We ran r2SCAN+rVV10 on the band of the Si-O stretch of OH bonded to Hf and Si (one mode per cell) at the reacting site before the step O-HfCl3* + H2O2 → O-HfCl2(OOH)* + HCl (earlier: HfCl4 binds at O-H and loses Cl as HCl) on (101) surface of α-cristobalite SiO2 with 4.9 Q³ silanols/nm² (cell covering 1.6 square nanometres) (remark: such values missed their lab check in r2SCAN+rVV10; less sure, as it couples to atoms that were held) and found that its harmonic wavenumber is 829 cm-1 and its harmonic frequency with H replaced by D is 809 cm-1.
When the band of the rock of CH3 bonded to Si (mixed with the rock of CH3 bonded to Mo and Si; the lower in wavenumber of 2 such; one mode per cell) at the reacting site before the step F* + SiMe3* → SiMe3F (earlier: SiMe3F dissociates at its bond to F) on bare molybdenum (110) substrate (cell covering 1.1 square nanometres) is calculated with r2SCAN+rVV10 (remark: such values missed their lab check in r2SCAN+rVV10), the harmonic wavenumber is 721 cm-1 and the harmonic frequency with H replaced by D is 533 cm-1.
We ran PBEsol at r2SCAN's lattice on P on Si's site next to Sc on Si's site in 4H-SiC (space group P63mc) (4H polytype, charge +1, C1 symmetry, local vibrational mode: the only one, mostly of atoms other than the defect's P, in a phonon gap) (remark: its lab check passed, but had no case like this) and found that its harmonic wavenumber is 656 cm-1.
When the band of the umbrella of CH3 bonded to N (2 modes per cell) at the reacting site after the step N-H* + Mo(NtBu)2(NMe2)2 → N-Mo(NtBu)2(NMe2)* + HNMe2 on β-Si3N4(0001) surface terminated with 6.0 NH2 and 6.0 NH per nm² (cell covering 1.5 square nanometres) is calculated with r2SCAN+rVV10 (remark: such values missed their lab check in r2SCAN+rVV10; the product may have lower forms), the harmonic freq. (intensity-weighted avg.) is 1440 cm-1 and the harmonic frequency with H replaced by D is 1101 cm-1.
We ran rev-vdW-DF2 on the band of the O-H stretch of weakly hydrogen-bonded OH bonded to two Al (one mode per cell) at the reacting site after the step O-SiMe3* + TiCl4 → O-TiCl3* + SiMe3Cl (earlier: SiMe3(NMe2) binds at O-H and loses NMe2 as HNMe2) on hydroxyl-terminated α-Al2O3(0001) (15.3 μ-OH/nm²) (cell covering 1.4 square nanometres) (remark: such values missed their lab check in r2SCAN+rVV10; the product may have lower forms) and found that its harmonic wavenumber is 3521 cm-1.
We ran DFT-r2SCAN on S on Zn's site in zinc-blende ZnS (space group F-43m) (charge +2, Cs symmetry, local vibrational mode: the 2nd highest of 3 found about its light atoms, mainly a stretch of S-S) (remark: the structure may be metastable in r2SCAN; the ground state's spin is unsure; the defect has a further local mode, which wasn't calculated; less sure, as it changed much with one k-point) and found that its harmonic wavenumber is 419 cm-1, its ω_harm (³²S → ³⁴S at the defect S atom) is 413 cm-1 and its harmonic wavenumber (³⁴S in place of ³²S at an S 2.12 Å from the defect's S) is 413 cm-1.
We ran DFT-r2SCAN on the hydrogen-aluminum pair (H_{i}–Al_{Zn}) in zinc blende ZnSe (charge 0, C3v symmetry, local vibrational mode: the 3rd highest of 3, 2-fold degenerate) and found that its harmonic wavenumber is 351 cm-1 and its harmonic mode frequency ω (64-site supercell, Brillouin zone sampled at one point) is 353 cm-1.
When the band of the O-H stretch of OH bonded to Hf and two Zr (one mode per cell) at the reacting site before the step O-HfCl3* + H2O → O-HfCl2(OH)* + HCl (earlier: HfCl4 binds at O-H and loses Cl as HCl) on hydroxylated monoclinic ZrO2(-111) (bridging OH density 4.5 nm⁻²) (cell covering 1.3 square nanometres) is calculated with r2SCAN+rVV10 (remark: such values missed their lab check in r2SCAN+rVV10), the harmonic wavenumber is 3721 cm-1, the Morse estimate of the anharmonic vibrational wave number is 3534 cm-1 and the harmonic frequency with H replaced by D is 2707 cm-1.
When the gallium-carbon pair (Ga_{As}–C_{As}) in zinc blende gallium(III) arsenide (charge +1, Cs symmetry, local vibrational mode: the 2nd highest of 3) is calculated with HSE06 at r2SCAN's lattice (remark: the structure may be metastable in r2SCAN; the ground state's spin is unsure), the harmonic mode frequency ω (64-site supercell, Brillouin zone sampled at one point) is 590 cm-1.
When the nitrogen-magnesium pair (N_{O}–Mg_{Hf}) in ferroelectric orthorhombic hafnia (charge +2, at a 3-fold site of O, C1 symmetry, local vibrational mode: the 2nd highest of 2, an asymmetric O-N-O stretch) is calculated with HSE06 at r2SCAN's lattice (remark: its lab check passed, but had no case like this), the harmonic wavenumber is 1023 cm-1.
We ran HSE06 at r2SCAN's lattice on N on O's site next to Sr on La's site in hexagonal La2O3 (space group P-3m1) (charge +3, at a 4-fold site of O, C1 but nearly Cs symmetry, local vibrational mode: the highest of 3) (remark: its lab check passed, but had no case like this) and found that its harmonic wavenumber is 1154 cm-1.
When a substitutional phosphorus impurity at the selenium site in 2H-tungsten diselenide (2H polytype, at the measured lattice, charge 0, C3v symmetry, local vibrational mode: the 2nd highest of 2, mainly a stretch of W-P, degenerate) is calculated with RPBE, the harmonic wavenumber is 341 cm-1.
When the band of the scissor of GeH2 bonded to Ge and Si (one mode per cell) at the reacting site after the step Ge2H6(g) → Ge2H5* + H* (at two bonded surface atoms (bare Si and bare Si)) on otherwise H-passivated (110) surface of Si (cell covering 1.3 square nanometres) is calculated with rev-vdW-DF2 (remark: the product may have lower forms), the harmonic wavenumber is 820 cm-1.
When the band of the umbrella of CH3 bonded to In (2 modes per cell) at the reacting site after the step InMe3 → InMe2* + Me* on bare rhodium (111) substrate (cell covering 1.0 square nanometres) is calculated with DFT-PBEsol (remark: such values missed their lab check in r2SCAN+rVV10; the product may have lower forms), the harmonic freq. (intensity-weighted avg.) is 1072 cm-1.
We ran DFT-r2SCAN on Si on In's site next to interstitial O in bixbyite In2O3 (space group Ia-3) (charge +2, C1 symmetry, local vibrational mode: the 2nd highest of 5, mainly a stretch of O-Si) (remark: its lab check passed, but had no case like this) and found that its harmonic wavenumber is 724 cm-1, its ω_harm (defect ²⁸Si → ³⁰Si) is 720 cm-1 and its harmonic wavenumber after ¹⁶O → ¹⁸O isotopic substitution of one oxygen atom 1.74 Å from the defect's silicon is 700 cm-1.
We ran DFT-r2SCAN on a vacancy of Ga next to interstitial H in zinc-blende GaP (space group F-43m) (charge -2, C3v symmetry, local vibrational mode: the 2nd highest of 3, a bend or wag of H across its bond to P, 2-fold degenerate) and found that its harmonic wavenumber is 599 cm-1, its harmonic mode frequency ω (64-site supercell, Brillouin zone sampled at one point) is 634 cm-1 and its harmonic frequency with the defect's H replaced by D is 455 cm-1.